Simulation summary

According to HSE06 on r2SCAN geometries, an O atom (bonded to 2 Ga and 1 Zn; 2.96 Å from the defect) at interstitial H (charge -1; as a hydroxyl; nearest metals Zn at 2.4 Å, Zn at 2.5 Å, Zn at 2.6 Å, In at 2.6 Å and Ga at 2.8 Å) in amorphous InGaZnO4 (remark: such values missed their lab check; a learned potential made the glass; it may ionize in a larger cell; metals trap two of the electrons, and in HSE06 such forms are almost never as stable as charge +1) has an electric quadrupole coupling constant C_Q of the O-17 nucleus of 5.21 MHz.